Computed values

At the ωB97M-V//r²SCAN+rVV10 level, the ligand transfer F* + NbCl5 → Cl* + NbFCl4, which hands Cl to a top Al atom (originally bonded to 5 F) on α-AlF3(01-12) at its fivefold site (1.92 nm² cell) (remark: not checked against measurements) shows an energy of the most strongly bound state found (relative to the separated reactants) of -2.14 eV.
According to HSE06, Hg at the Ge position in tetragonal germanium dioxide (spin-polarized, total moment 1 μB at charge state -1 and 0 μB at charge state -2) (remark: such energies were too low in their lab check) has a vertical emission energy if radiative (electron capture at charge -1) of 0.39 eV, a vertical photoionization energy (electron release from charge -2) of 2.26 eV, a vertical emission energy if radiative (hole capture at charge -2) of 1.51 eV and a vertical photoionization energy (hole release from charge -1) of 3.39 eV.
According to r²SCAN on HSE06 geometries, B at the Ga position complexed with an As-site vacancy in GaAs (gallium arsenide) (charge 0, spin 1/2, about Cs symmetry, nucleus: Ga with 4 As at 2.45 to 2.47 Å, 3.63 Å from the atom with the most spin, mean of 3 alike) (remark: this charge is never the stable one; the isotropic part lacks core polarization; in a test radical the isotropic part was over 25% off the all-electron value) has an isotropic ⁶⁹Ga hyperfine coupling a of 328 MHz and an axial ⁶⁹Ga hyperfine coupling b (A∥ = a + 2b) of 8.47 MHz.
According to DD-r²SCAN, Ge at the In position complexed with N at the O position in c-indium oxide (lowest formation energy configuration for each q) (remark: the supercell may bias an open shell's anisotropy; not checked against measurements) has a slope of the formation energy with tensile biaxial strain in the (001) plane (charge +3, Fermi level at the valence band top, minimum over orientations) of -112 meV/%, a slope of the formation energy with tensile biaxial strain in the (001) plane (charge +3, Fermi level at the valence band top, maximum over orientations) of 73 meV/%, a slope of the formation energy with tensile strain under uniaxial stress along [110] (charge +3, Fermi level at the valence band top, minimum over orientations) of -85 meV/% and a slope of the formation energy with tensile strain under uniaxial stress along [110] (charge +3, Fermi level at the valence band top, maximum over orientations) of 56 meV/%.
At the PBEsol on HSE06 geometries level, Ga at the Al position complexed with an O-site vacancy in alpha-alumina (R-3c) (q = -1, S = 1/2, approximately C1 symmetry) shows a net spin on all the Al atoms of 0.38 electrons, a net spin on all the Ga atoms of 0.28 electrons and a net spin on all the O atoms of 0.33 electrons.
According to r²SCAN+rVV10, one Pb atom on free-standing monolayer 1T-HfS2 with two S vacancies, one in each face and as close as they can be (remark: this method missed its lab check) has a binding energy (at its deepest site, against the free atom, positive if bound) of 2.78 eV, an energy relative to the free atom (at the transition state for passing through) of -1.62 eV, an energy relative to bulk Pb (at its deepest site) of 0.32 eV, an energy relative to bulk Pb (at the transition state for passing through) of 1.48 eV, an energy relative to an adatom on the pristine sheet (at its deepest site) of -0.94 eV and an energy relative to an adatom on the pristine sheet (at the transition state for passing through) of 0.22 eV.
At the r²SCAN with half a core hole level, an O atom (neighbours Ga at 1.88 Å (which has 5 O), Ga at 1.96 Å (5 O), In at 2.19 Å (6 O), In at 2.33 Å (6 O)) in amorphous oxide of In and Ga in the atomic ratio 1:5 (defect-free, melt-quenched sample 4, broadened by 1 eV, energy scale aligned to the experimental peak of ZnO) (remark: not checked against measurements; a learned potential made the glass) shows a peak cross-section of the O K-edge absorption (1st of 4 peaks) of 1.39 Mb, a peak cross-section of the O K-edge absorption (2nd of 4 peaks) of 0.76 Mb, a peak cross-section of the O K-edge absorption (3rd of 4 peaks) of 0.85 Mb and a peak cross-section of the O K-edge absorption (4th of 4 peaks) of 0.87 Mb.
At the r²SCAN on HSE06 geometries level, Al at the Zr position complexed with Al at the Zr position in monoclinic zirconia (charge -1, spin 1/2, about C1 symmetry, nucleus: Zr with 7 O at 2.09 to 2.25 Å, 4.0 Å from the atom with the most spin) (remark: this charge is never the stable one) shows a quadrupole coupling eQVzz/h of ⁹¹Zr of -36.4 MHz and a net spin on the atom (in its Voronoi cell) of 0.001 electrons.
According to harmonic transition-state theory on r²SCAN+rVV10//rev-vdW-DF2, the reaction cyclo[CH2CH2CH2CHCHCH]* → chd* + H* on Rh(100) (chd: 1,3-cyclohexadiene) (remark: the same calculation in rev-vdW-DF2 missed its lab check on barriers) has a log10 of the forward rate constant in s⁻¹ (200 °C) of 11.4, a log10 of the forward rate constant in s⁻¹ (300 °C) of 11.7, a log10 of the forward rate constant in s⁻¹ (400 °C) of 11.9 and a log10 of the backward rate constant in s⁻¹ (300 °C, per site at unit coverages) of 6.6.
At the DD-r²SCAN level, B on Si's site next to S on Si's site in diamond cubic Si (Fd-3m) (in its lowest form at each charge) shows a relaxation volume (charge 0) of -12.4 Å³, a slope of the formation energy with tensile biaxial strain in the (001) plane (charge 0) of 97 meV/%, a slope of the formation energy with tensile strain under uniaxial stress along [110] (charge 0, minimum over orientations) of -4 meV/% and a slope of the formation energy with tensile strain under uniaxial stress along [110] (charge 0, maximum over orientations) of 94 meV/%.
According to LDA, monoclinic (P21/c) Hf<sub>0.5</sub>Zr<sub>0.5</sub>O<sub>2</sub> with Y on 3.12% of cation sites and F on 1.56% of anion sites (fully relaxed, single Zr<sub>16</sub>Hf<sub>15</sub>YO<sub>63</sub>F SQS) (remark: not checked against measurements) has a calculated band gap (counting any defect levels) of 3.75 eV.
At the HSE06 level, F at the O position complexed with Ti at the Hf position in zircon-type hafnium silicate (charge 0, spin 1/2, about Cs symmetry, nucleus: Si with 4 O at 1.62 to 1.63 Å, 3.45 Å from the atom with the most spin) (remark: the isotropic part lacks core polarization) shows a principal ²⁹Si hyperfine value (smallest in size) of -4.77 MHz, a principal ²⁹Si hyperfine value (middle in size) of -4.86 MHz and a principal ²⁹Si hyperfine value (largest in size) of -6.83 MHz.
According to r²SCAN ΔSCF on r²SCAN+rVV10 geometries, a surface Mo atom (bonded to O and 10 Mo, and to N of the adsorbate; 1.1 Å below the adsorbate-free surface's top heavy atom; one of 2 alike) beside reacted Zr(NEtMe)4 (split into C9H24N3Zr (on Mo and O) and C3H8N (on Mo)) on Mo(110), with half a layer of O in threefold hollows (2×1) (coverage 0.55 per nm²) (remark: its lab check passed, but had no case like this; other products may be lower) has a core-level Mo 3d5/2 binding energy (from the Fermi level, calibrated to one measured line) of 227.98 eV, a core-level Mo 3d5/2 binding-energy shift (relative to the substrate's own line) of 0.09 eV, an initial-state part of the Mo 3d5/2 shift (relative to the substrate's own line) of 0.19 eV and a final-state (screening) part of the Mo 3d5/2 shift (relative to the substrate's own line) of -0.10 eV.
According to r2SCAN, a Zn atom (with a share of the trapped electrons; neighbours O at 1.92, 2.04 and 2.37 Å; nearest metal Ga at 2.51 Å; 3.38 Å from the defect) at interstitial H (charge -1; as a hydroxyl; nearest metals Zn at 2.5 Å, Ga at 2.5 Å, Zn at 2.5 Å, Ga at 2.6 Å and Ga at 3.0 Å) in amorphous oxide of Ga and Zn in the atomic ratio 1:1 (remark: such values missed their lab check; a learned potential made the glass; metals trap two of the electrons; includes a lasting rearrangement of the glass) has a quadrupole coupling C_Q of ⁶⁷Zn of 30.4 MHz and a field-gradient asymmetry η of 0.78.
According to B2GP-PLYP-D3(BJ)//ωB97X-D3(BJ), gaseous Mn(NH2)(CO)3 (name: amidotricarbonylmanganese) (remark: not checked against measurements) has a vertical ionization energy of 9.00 eV.
At the r²SCAN+rVV10 level, the reaction O-SiH(NMe2)(OH)* + H2O → O-SiH(OH)2* + HNMe2 (co-reactant's ligand exchange; following O-H* + SiH(NMe2)3 → O-SiH(NMe2)2* + HNMe2 and then O-SiH(NMe2)2* + H2O → O-SiH(NMe2)(OH)* + HNMe2; the grafted Si is bonded to one O of the surface) on α-cristobalite SiO<sub>2</sub>(101) surface with 4.9 single silanol groups/nm² (cell area 1.63 nm²) (remark: this method missed its lab check on barriers; a higher saddle may lie on the way) shows an activation barrier (from the adsorbed state) of 0.79 eV and a transition-state energy (relative to the separated reactants) of -0.11 eV.
At the ωB97M-V/SMD//B3LYP-D4 level, the aqueous cleavage of the Si-N bond of Si(NH2)3-NH2 (a cluster model of silicon nitride) by NH3 (3 further explicit waters, etchant at 1 mol/L, associative path) (remark: this method missed its lab check; the change with temperature is unreliable; ωB97M-V's Si-N barriers are far below those from measured etch rates) shows a Gibbs energy barrier at 80 °C (largest rise from the reactants or any minimum reached first) of 84.3 kJ/mol and a log10 of the Eyring rate per bond in s⁻¹ (80 °C, 1 mol/L of etchant) of 0.4.
At the HSE06 at r²SCAN's lattice level, N at the O position complexed with an O-site vacancy in bixbyite scandium oxide (C1-symmetric defect with net charge -1) shows a mean distance from N to 4 Sc neighbours (for the defect's N) of 2.066 Å.
According to PBEsol on HSE06 geometries, Zn at the Si position in 3C-silicon carbide (F-43m) (3C polytype, charge +1, spin 3/2, about Td symmetry, nucleus: C with 4 Si at 1.89 Å, 2.95 Å from the atom with the most spin, mean of 12 alike) has an isotropic ¹³C hyperfine coupling a of 2.35 MHz, an axial ¹³C hyperfine coupling b (A∥ = a + 2b) of 1.80 MHz and a net spin on the atom (in its Voronoi cell) of 0.051 electrons.
At the ωB97M-V//r²SCAN+rVV10 level, ZnEt2 adsorbed on bare Ge(111), with adatoms and rest atoms (2×2) (non-dissociative adsorption, θ = 0.60 nm⁻²) (remark: the same calculation in r2SCAN+rVV10 missed its lab check; at best metastable, as a reacted form is lower in r2SCAN+rVV10) shows an adsorption energy (negative if bound) of -0.72 eV.
At the r²SCAN on r²SCAN+rVV10 geometries level, a surface O atom (bonded to O and 3 Hf; 2.5 Å below the adsorbate-free surface's top heavy atom; one of 2 alike) beside reacted XeF2 (split into Xe (with no bond to the surface) and 2 × F (on Hf)) on hydroxylated monoclinic HfO2(-111), with 2.3 terminal OH, 2.3 bridging OH and 2.3 H2O per nm² (coverage 0.76 per nm²) (remark: other products may be lower; less sure, as electrons probably drifted into a level that the hole pulls down) shows a Bader charge of O (with the core hole, counting its charge) of -0.42 e.
At the ωB97M-V/SMD//B3LYP-D4 level, the second intermediate state on the reaction path for Al–P bond rupture by HF in water-solvated Al(OH)<sub>2</sub>(H<sub>2</sub>O)-PH<sub>2</sub> (cluster model for AlP) (3 further explicit waters, etchant at 1 mol/L, a path on which the metal first binds the new group; at this point: with the bond whole and a new group other than water on the metal) shows a Al-P Wiberg bond order (bond to the leaving group) of 0.34, an intrinsic atomic orbital charge on the central Al of 1.46 e, an intrinsic atomic orbital charge on the leaving P of 0.18 e and a Al-F Wiberg bond order (new bond) of 0.48.
At the transition-state theory on r²SCAN on r²SCAN+rVV10 geometries level, one He atom in amorphous phase of Na<sub>2</sub>Si<sub>2</sub>O<sub>5</sub> (remark: not checked against measurements; a learned potential made the glass; uncertain by an order of magnitude or more; a real film may be far more permeable; in some cells the top is approximate, as no saddle converged) shows a log10 of the permeability in mol/(m s Pa) (dilute gas, 25 °C, median over 5 cells) of -23.8, a log10 of the permeability in mol/(m s Pa) (dilute gas, 200 °C, median over 5 cells) of -19.7 and a log10 of the permeability in mol/(m s Pa) (dilute gas, 400 °C, median over 5 cells) of -17.6.
At the B2GP-PLYP-D3(BJ)//ωB97X-D3(BJ) level, the gas-phase dissociative ionization e⁻ + RuH(iPr-amd)(CO)2 → Ru(iPr-amd)(CO)2 + H⁺ + 2 e⁻ (iPr-amd: N,N'-diisopropylacetamidinato) (remark: not checked against measurements) shows a thermochemical threshold energy at 0 K of 16.42 eV.